formula; space group; system; method; remark; result
Si2Cl6 on Co/Si-terminated CoSi(100) with 1.3 iPr-amd nm⁻² preadsorbed; -; 1.56 nm² cell, iPr-amd: N,N'-diisopropylacetamidinate; rev-vdW-DF2; "this method missed its lab check on clean surfaces; an adsorbed state may be short-lived; the clean surface's cell may differ in width"; ΔE_ads relative to the clean surface (positive = weaker adsorption) 0.39 eV
zinc-blende ZnS; F-43m; Ga on Zn's site; hybrid DFT (HSE06); this charge state isn't settled; "d_min(Ga–S), q = +1 2.30 Å; off-centre displacement of the Ga atom at charge +1 0.00 Å; d_min(Ga–S), q = -1 2.48 Å; off-centre displacement of the Ga atom at charge -1 1.36 Å"
reaction Ir(MeCp)* + O* → Ir* + cyclo[C(CH3)CH(O)CHCHCH]* on Ir(100); -; -; optB88-vdW//rev-vdW-DF2; "the same calculation in rev-vdW-DF2 missed its lab check; the saddle is only one stage's, and another may be higher; DFT didn't follow the whole path"; Ea relative to separately adsorbed reactants 2.49 eV
Si(100)-2×1 fully terminated by H–Si–Si–H dimers; -; reaction Si-H* + Al2Me6 → Si-Al2Me5* + CH4 (ligand exchange on a hydrogen-ended surface), slab area 1.18 nm² per cell; r2SCAN+rVV10; -; "saddle-point distance R(H···C) of the bond formed in the reaction 1.36 Å; saddle-point distance R(Al···Si) of the bond formed in the reaction 3.04 Å; saddle-point distance R(Si···H) of the bond broken in the reaction 1.99 Å; saddle-point distance R(Al···C) of the bond broken in the reaction 2.15 Å; lower limit of the transition-state imaginary vibrational frequency 978 cm-1"
Co substituting for Al at the Σ5 (310)[001] symmetric tilt grain boundary in θ-CuAl2; -; boundary loaded with 1.1 solute atoms per nm²; DFT (r2SCAN); "not checked against measurements; may include another fault beside the boundary"; E_seg at the most stable site vs. the same site type in bulk CuAl2 (negative if bound) -0.83 eV
C_O-H complex near the a-HfO2/a-In3GaZn2O8 interface; -; 0.5 Å deep in a-In3GaZn2O8, measured from interface 1; hybrid DFT (HSE06); "one site in one model; the defect moves or rebonds away from this site; the passivant doesn't stay bonded at the defect; not checked against measurements"; "H dissociation energy to interstitial H 6.3 Å into a-In3GaZn2O8, EF at the VBM of a-In3GaZn2O8 -0.56 eV; binding energy (positive if bound) relative to interstitial H 6.3 Å into the amorphous In3GaZn2O8, Fermi level at mid-gap of amorphous In3GaZn2O8 -0.56 eV; binding energy relative to interstitial H 6.3 Å into amorphous In3GaZn2O8, bound positive, Fermi level at the amorphous In3GaZn2O8 conduction band edge -0.56 eV"
surface reaction SiBr2Cl2(ads) → SiBr2Cl(ads) + Cl(ads) on ScSi(010) with mixed Sc/Si termination (c < a < b); -; -; rev-vdW-DF2; "this method missed its lab check; it probably has a faster way to split; only an estimate, as no saddle converged; a reactant or product has no intact minimum"; ETS − E(gas-phase reactant) -0.51 eV
amorphous Ta2O5 with 4.7 OH per nm²; -; "reaction O-H* + O-Zr(NMe2)3* → (O)2Zr(NMe2)2* + HNMe2 (later ligand exchange; following O-H* + Zr(NMe2)4 → O-Zr(NMe2)3* + HNMe2; the grafted Zr is bonded to two O and one OH of the surface), 1.27 nm² cell"; r2SCAN+rVV10; "one patch of a glass that a learned potential made; the proton has already passed before the step; the saddle may be that of another motion; the starting fragment isn't quite the equation's"; "R(Zr-N) in the transition-state geometry, bond broken 3.59 Å; lower limit of the transition-state imaginary frequency 61 cm-1"
interstitial Sb in amorphous Si3N4; -; cell average, taking the minimum-energy configuration from each cell; DD-PBE0 on r2SCAN geometries; "not checked against measurements; a learned potential made the glass; charge or spin leaves the guest in some cells; the guest binds to a flaw of the glass in some cells"; (0/+) defect level above the top of the valence band 2.62 eV
sapphire (aluminum oxide); -; interstitial Cu (Cu(i)), total spin moment of 1 μB in the 0 charge state and 0 μB in the -1 charge state, with a metastable structure in the -1 charge state; HISS + one-dimensional multiphonon theory with HSE06 coupling; "one charge is never the lowest (negative U); one vibration describes it poorly; near or past the s-wave limit, so it only shows fast capture; such values missed their lab check badly, and real capture can be far faster"; electron capture cross-section σn at 300 K via direct multiphonon emission, defect charge q = 0 before capture 1.9e-13 cm²
clean (0001) surface of α-quartz SiO2, reconstructed into siloxane bridges; -; "C atom (in C9H24HfN3; bonded to 3 H and N; one of 3 alike) of the adsorbed product of the step Hf(NEtMe)4 → Hf(NEtMe)3* + NEtMe*, surface coverage 0.70 nm⁻²"; r2SCAN+rVV10; the product may have lower forms; "shortest C-H bond distance 1.09 Å; longest C-H bond distance 1.10 Å; C-N bond distance 1.45 Å; z − z(top heavy atom of the adsorbate-free surface) 5.2 Å"
TaN; P-6m2; interstitial Br, Br takes a site of N and pushes that atom out, under 1 bar of Br2, if no compound forms; DFT (r2SCAN); "not checked against measurements; the small cell strains the interstitial, raising its energy"; "log₁₀ solubility of Br (Br/host atomic ratio) at 100 °C -164.7; log₁₀ solubility of Br (Br/host atomic ratio) at 400 °C -93.5; log₁₀ solubility of Br (Br/host atomic ratio) at 800 °C -60.5"